Simulation summary

- (101) surface of α-cristobalite SiO2 with a single-silanol density of 4.9 nm⁻², O atom (in CH3O3S; bonded to S, and to Si of the surface) of the adsorbed product of the step OH* + MeSO3H → O3SMe* + H2O, 0.61 nm⁻² coverage: PBEsol ΔSCF on r²SCAN+rVV10 geometries (remark: its lab check passed, but had no case like this; the product may have lower forms) core-level O 1s binding energy (from the vacuum level of the adsorbate-free surface, calibrated to one measured line) 539.24 eV, core-level O 1s binding-energy shift (relative to the substrate's own line) 1.30 eV
- (010) 180° DW in polar Pca21-phase Hf0.929Y0.036Nb0.036O2, wall type with switched tetragonal distortion and zero relative shift of the polar layers, equivalent locally to Pbca, one random distribution of the cations, 168 sites in the model: PBEsol on r²SCAN+rVV10 geometries (remark: not checked against measurements; its three steps pass no Nb) mean barrier for the wall to move one step, held flat (with oxygen crossing the cation plane) 283 mJ/m²
- NiSi2 (nickel disilicide), (112) face, fluorite structure, unreconstructed, vicinal to (111), terraces terminated by a complete Si-Ni-Si trilayer, second most stable edge termination in PBEsol at mid-range chemical potentials, lowest-coordinated atom 5-fold Si, Si excess of 1 per period relative to bulk plus terraces: PBEsol (remark: not checked against measurements) work function 4.7 eV
- hcp cobalt [P63/mmc, No. 194], He_i diffusion, path: the lowest for long-range travel: RPBE migration barrier 0.16 eV
- the transition state of the gas-phase reaction Si(CH3)3(NHSi(CH3)3) + cyclo[NHSiH2NHSiH2] → Si(CH3)3(NHSiH2NHSiH2NHSi(CH3)3), singlet path; second reactant: a molecular model of a silazane ring of two Si; surface modeled: silicon nitride: ωB97X-D3(BJ) Si-N distance (shorter breaking bond) 2.03 Å, Si-N Mayer bond order (shorter breaking bond) 0.59, Si-N distance (longer breaking bond) 2.33 Å, Si-N Mayer bond order (longer breaking bond) 0.32, Si-N distance (shorter forming bond) 1.81 Å, Si-N Mayer bond order (shorter forming bond) 0.81
- single yttrium adatom on suspended monolayer InSe without defects: RPBE on r²SCAN+rVV10 geometries (remark: the same calculation in r2SCAN+rVV10 missed its lab check; may not be converged; a lower state that displaces an atom of the sheet isn't counted) binding energy (at its deepest site, against the free atom, positive if bound) 3.81 eV
- Y-doped wurtzite Al0.67Sc0.33N with Y on 16.7% of cation sites, film orientation (0001), -3% biaxial strain, Al24Sc16Y8N48 simulation cell, one quasi-random structure: r²SCAN+rVV10 volume per cation site 24.66 Å³, c/a ratio 1.582, mean internal parameter u 0.3889, mean in-plane stress (positive if tensile) -6.8 GPa
- Cu (copper), Cr at a substitutional site next to a vacancy, at the lowest point of the migration energy curve: RPBE (remark: a rival form or path lies close; the same calculation in PBEsol missed its lab check) relaxation volume -0.4 Å³
- loss of Cl⁻ from gaseous WF3Cl2⁻ to give WF3Cl: ωB97M-V//ωB97X-D3(BJ) (remark: not checked against measurements; a ground state's spin is unsure) dissociation energy at 0 K 2.81 eV
- gas-phase DEA reaction OsI3 + e⁻ → OsI2 + I⁻: CCSD(T)//ωB97X-D3(BJ) (remark: not checked against measurements) thermochemical threshold energy at 0 K -0.91 eV
- aqueous half-reaction [Cu(OH)3(H2O)] + H2O + H⁺ + e⁻ ⇌ [Cu(OH)2(H2O)3]: ωB97M-V/SMD//B3LYP-D4 with no outer waters (remark: this method missed its lab check; the method's mean absolute error on like measurements is 0.49 V) standard reduction potential vs SHE 2.11 V
- gas-phase electron-impact dissociative ionization MoBr2(CO)4 + e⁻ → Br⁺ + MoBr(CO)4 + 2e⁻: ωB97M-V//ωB97X-D3(BJ) (remark: not checked against measurements) thermochemical threshold energy at 0 K 14.36 eV
- amorphous InGaZnO4, Ga atom (bonded to 4 O at 1.82 to 1.87 Å), defect-free, quenched sample 2: HSE06 on r²SCAN geometries (remark: such values missed their lab check; a learned potential made the glass) quadrupole coupling C_Q of ⁷¹Ga 26.8 MHz
- bare Ru(0001), reaction Ru(EtCp)(dmpd) → C14H19Ru* + H* (by C-H scission; Ru(EtCp)(dmpd) = (2,4-dimethylpentadienyl)(ethylcyclopentadienyl)ruthenium) at a full inhibitor layer of (dimethylamino)trimethylsilane (bound by SiMe3(NMe2) → SiC5H14N* + ½ H2; 1.9 per nm²), less one molecule per cell,, 1.57 nm² cell: optB88-vdW//r²SCAN+rVV10 (remark: not checked against measurements; an unconfirmed saddle) transition-state energy (relative to the separated reactants) -1.14 eV, activation barrier (from the adsorbed state) 0.18 eV, shift of the transition-state energy by the inhibitor (inhibited less uninhibited surface, each at its best site) -0.10 eV
- [Ge(OH)4](aq) + C2H5NO2(aq) = [Ge(C2H4NO2)(OH)3](aq) + H2O, ligand, in any protonation state: acetohydroxamate: LC-ωPBE-D3(BJ)/SMD//B3LYP-D4 with no outer waters (remark: not checked against measurements, and ωB97M-V/SMD's mean absolute error on binding constants is 8.1 log units) log10 of the equilibrium constant at 25 °C 2.0
- exchange reaction SnCl2(g) + Si2H6(g) → SnHCl(g) + SiH3SiH2Cl(g): CCSD(T)//ωB97X-D3(BJ) (remark: not checked against measurements) reaction enthalpy at 298 K 65.0 kJ/mol